Simulation summary

When FePdAl₂ [P4/mmm] is calculated with HSE06, the Debye temperature from elastic constants is 551.9 K.

When ordered Zn₀.₅Cd₀.₅O [P-6m2] is calculated with HSE12s (remark: doubtful: the cell and its end members may not have kept one structure), the ΔH_mix relative to CdO (P63/mmc) and ZnO (P63/mmc) is 125.1 meV per atom.

When Zr₂TiPt [P4/mmm] is calculated with PBEsol, the elastic tensor component C13 is 111.3 GPa, the elastic tensor component C33 is 175.6 GPa, the elastic tensor component C44 is 68.98 GPa, the Poisson's ratio (Hill) is 0.331, the polycrystalline P-wave velocity is 4.730 km s⁻¹ and the polycrystalline transverse sound velocity is 2.376 km s⁻¹.

We ran PBEsol+DMFT on Nb₂CSb [R-3m] and found that its maximum long-time d-shell magnetic moment in the paramagnetic phase is 0.107 μ_B, its maximum equal-time d-shell moment is 1.701 μ_B and its quasiparticle mass enhancement factor m*/m_b is 1.078.

We ran r²SCAN on BeCd₄Se₃Te₂ [Imm2] (at 1 GPa) and found that its cell volume per atom is 28.1 Å3/atom.

When L12 Ni₃In (+1.2% uniaxial strain along [001]) is calculated with r²SCAN (remark: without LO-TO splitting), the highest optical phonon frequency at Γ is 256 1/cm.

We ran r2SCAN+rVV10 on MgLaPdSi₂ [I-4m2] and found that its E_f is -0.80 eV atom⁻¹.

We ran rVV10 on Hf₂ZrSnSe₈ [P3m1] and found that its E_f is -1.04 eV atom⁻¹.

We ran PBEsol on LaAuZn₂Al [Imm2] and found that its computed bandgap energy is 0.00 eV.

When L12 TiNi₃ is calculated with PBEsol, the Voigt–Reuss–Hill shear modulus is 107.1 GPa, the Young's modulus E in the Hill approximation is 275.2 GPa, the elastic tensor component C11 is 318.4 GPa, the elastic tensor component C12 is 161.5 GPa, the elastic tensor component C44 is 131.8 GPa and the Poisson's ratio (Hill) is 0.285.

We ran r²SCAN on Y₅AlSb₆ [R3] and found that its crystal density is 4.659 g/cm3, its ⟨d_NN⟩ is 2.861 Å, its cell length a is 8.902 Å, its cell parameter along the c axis is 18.73 Å and its average of the 4 shortest interatomic distances from the Y site is 3.042 Å.

We ran LDA on LiZrRhSi [F-43m] and found that its computed bandgap energy is 1.49 eV.

When Pb₃Si [Pmma] is calculated with r²SCAN, the crystal density is 7.543 g/cm3, the ⟨d_NN⟩ is 2.791 Å, the cell length a is 4.605 Å, the lattice parameter b is 4.553 Å, the cell parameter along the c axis is 13.64 Å and the average of the 4 shortest interatomic distances from the Pb site is 2.899 Å.

We ran PET-OMat-S (machine-learned potential) on ScInN2 [Pmmn] and found that its cell volume per atom is 12.3 Å3/atom.

When Ca₃W₂As₆ [I4/mmm] is calculated with r²SCAN, the E_f is -0.52 eV atom⁻¹.

When CdAgBi [P63mc] is calculated with mBEEF, the density of states N(E) averaged over approximately E_F ± 0.2 eV is 0.359 states/eV per atom.

We ran vdW-DF-cx on LaInAl [P6₃/mmc] (remark: doubtful) and found that its density of states N(E) averaged over approximately E_F ± 0.2 eV is 0.557 states/eV per atom.

We ran MACE-MPA-0 (machine-learned potential) on Cs₂Pd₂CoS₄ [Fmmm] and found that its Voigt–Reuss–Hill shear modulus is 7.01 GPa, its Young's modulus E in the Hill approximation is 18.01 GPa, its Poisson's ratio (Hill) is 0.285, its polycrystalline P-wave velocity is 2.290 km s⁻¹, its polycrystalline transverse sound velocity is 1.255 km s⁻¹ and its Debye temperature from elastic constants is 137.8 K.

When NbRu₂Al [Fm-3m] (+0.8% uniaxial strain along [001]) is calculated with SevenNet-0 (machine-learned potential), the lowest ω_opt(Γ) (< 0 if imaginary) is 26.32 1/cm.

When RuCuZn2 [Fm-3m] is calculated with LDA, the density of states N(E) averaged over approximately E_F ± 0.2 eV is 0.270 states/eV per atom and the average band velocity magnitude at E_F is 6.719 10⁵ m/s.

When CdMnTe2 [Pmm2] is calculated with HISS (remark: not the ground state), the cell volume per atom is 33.8 Å3/atom.

When ordered In₀.₅Ga₀.₅Sb₀.₂₅As₀.₇₅ [R3m] is calculated with PBEsol, the Voigt–Reuss–Hill shear modulus is 29.72 GPa, the Young's modulus E in the Hill approximation is 75.88 GPa, the elastic tensor component C11 is 100.6 GPa, the elastic tensor component C12 is 37.14 GPa, the elastic tensor component C13 is 30.64 GPa and the elastic tensor component C33 is 111.7 GPa.

We ran PBEsol on Cu2TlGaSe4 [I-42m] and found that its elastic tensor component C44 is 33.10 GPa, its Poisson's ratio (Hill) is 0.337, its polycrystalline P-wave velocity is 3.821 km s⁻¹, its polycrystalline transverse sound velocity is 1.895 km s⁻¹ and its Debye temperature from elastic constants is 221.9 K.

When TiIr₇ [Fm-3m] is calculated with r²SCAN, the cell length a is 7.693 Å, the crystal density is 20.33 g/cm3 and the ⟨d_NN⟩ is 2.720 Å.

When CsMgAgTe2 [I-4m2] is calculated with LDA, the directionally averaged hole effective mass (harmonic mean) is 0.412 m_e.

We ran PBEsol on Hf₂MnRh [P4/mmm] and found that its bulk modulus B_0 is 192 GPa.

When ordered Hf₁.₅Ti₀.₅Sn [Fmm2] is calculated with PBEsol+DMFT, the maximum long-time d-shell magnetic moment in the paramagnetic phase is 0.117 μ_B, the maximum equal-time d-shell moment is 1.652 μ_B and the quasiparticle mass enhancement factor m*/m_b is 1.076.

When B₂PSb [R3m] (+4.5% biaxial strain in the (0001) plane) is calculated with HSE06, the computed min. direct gap is 1.495 eV.

When Sr₂RuAlO₆ [Fm-3m] (+1.5% biaxial strain in the (001) plane, other dimensions held) is calculated with MACE-MPA-0 (machine-learned potential) (remark: not the ground state; without LO-TO splitting), the highest optical phonon frequency at Γ is 702 1/cm.

When Ti4Pt4SnSi3 [P-43m] is calculated with PBEsol, the polycrystalline P-wave velocity is 5.327 km s⁻¹, the polycrystalline transverse sound velocity is 2.745 km s⁻¹ and the Debye temperature from elastic constants is 353.9 K.

When ordered PtS₁.₂₅Te₀.₇₅ [P3m1] is calculated with r2SCAN+rVV10, the cell volume per atom is 22.0 Å3/atom.

When 27R-silicon carbide (+2% uniaxial strain along [0001], other dimensions held) is calculated with DD-r2SCANH, the computed min. direct gap is 4.540 eV. When unstrained SiC (3C, F-43m) is measured, the smallest direct gap is 6.0 eV (298 K).